Simulation summary

NaGaTe2 (I4/mcm), (101) surface, 7.8 Å film
functional: DFT (PBEsol)
surface energy γ: 0.41 J m-2

AlY₃N₄ (R3̄m), (112̄0) face, thickness t = 8.3 Å
functional: PET-OMat-S+D3(BJ) (machine-learned potential)
surface energy γ: 2.30 J m-2

In₂BAs₃ (P3m1), (112̄0) face, thickness t = 8.1 Å
functional: PBE+D3(BJ)
remark: doubtful: it includes the strain energy of another functional's geometry
surface energy γ: 0.33 J m-2

SnAuIn₃ (Cm), (010) face, thickness t = 5.2 Å
functional: DFT (PBEsol)
surface energy γ: 0.60 J m-2

ordered Ga₀.₅Al₀.₅P (P3m1), (112̄0) face, thickness t = 5.8 Å
functional: DFT-LDA
remark: doubtful: it includes the strain energy of another functional's geometry
surface energy γ: 1.01 J m-2

CuPt-ordered In₀.₅Al₀.₅P (R3m), (112̄0) face, thickness t = 8.0 Å
functional: DFT (PBE)
remark: doubtful: it includes the strain energy of another functional's geometry
surface energy γ: 0.68 J m-2

Nb₂TiCN₂ (I4mm), (110) face, thickness t = 6.6 Å
functional: MACE-MPA-0 (machine-learned potential)
surface energy γ: 1.44 J m-2

ordered Zr₀.₅Ti₀.₅O₂ (C2/m), (100) face, thickness t = 15.2 Å
functional: PET-OMAD-S (machine-learned potential)
surface energy γ: 1.19 J m-2

Ti₂CN (R3̄m), (112̄0) face, thickness t = 4.5 Å
functional: DFT (PBEsol)
remark: doubtful: it includes the strain energy of another functional's geometry
surface energy γ: 3.78 J m-2

MnP-type nickel germanide, (100) face, thickness t = 10.8 Å
functional: DFT (PBE)
surface energy γ: 1.70 J m-2

In₃PAs₂ (C2), (100) face, thickness t = 12.6 Å
functional: DFT-LDA
surface energy γ: 0.71 J m-2

NiPtGeSi (Pmn2₁), (100) face, thickness t = 3.5 Å
functional: DFT (PBEsol)
surface energy γ: 1.37 J m-2

cuprite (cuprous oxide), (111) face, thickness t = 12.4 Å
functional: PET-OMat-S+D3(BJ) (machine-learned potential)
surface energy γ: 1.20 J m-2

ZnHgCdTe₃ (Imm2), (010) face, thickness t = 4.5 Å
functional: DFT (PBE)
remark: doubtful: it includes the strain energy of another functional's geometry
surface energy γ: 0.12 J m-2

TaHfC₂ (P4/mmm), (110) face, thickness t = 9.1 Å
functional: PET-MAD-S 1.6 (machine-learned potential)
surface energy γ: 1.62 J m-2

Si2CGe (Pmn21), (100) surface, 9.7 Å film
functional: SevenNet-0 (machine-learned potential)
surface energy γ: 0.70 J m-2

copper chromium disulfide (CuCrS₂) (R3m), (112̄0) face, thickness t = 5.2 Å
functional: DFT (PBE)
remark: doubtful: it includes the strain energy of another functional's geometry
surface energy γ: 0.71 J m-2

stishovite (SiO2) (P42/mnm), (001) surface, 8.1 Å film
functional: DFT (PBEsol)
surface energy γ: 2.79 J m-2
lab value: SiO2 (phase not stated): mean surface energy = 0.287 J/m² (surface free energy in vacuo)

Cu₃Co (C2/c), (001) face, thickness t = 7.0 Å
functional: DFT (PBE)
remark: doubtful: it includes the strain energy of another functional's geometry
surface energy γ: 2.09 J m-2

CoCu2 (I4/mmm), (001) surface, 5.5 Å film
functional: PET-OMat-S (machine-learned potential)
surface energy γ: 1.60 J m-2

Cd₂Pb₃S₃Te₂ (R3m), (112̄0) face, thickness t = 4.2 Å
functional: DFT (PBEsol)
surface energy γ: 0.19 J m-2

w-BN (P63mc), (11-20) surface, 6.4 Å film
functional: DFT-LDA
remark: doubtful: it includes the strain energy of another functional's geometry
surface energy γ: 2.76 J m-2

RuCu2Al6 (P-3m1), (10-10) surface, 10.6 Å film
functional: PET-MAD-S 1.6 (machine-learned potential)
surface energy γ: 1.65 J m-2

MoNbN₂ (P6̄m2), (112̄0) face, thickness t = 7.4 Å
functional: PET-OMAD-S (machine-learned potential)
surface energy γ: 1.93 J m-2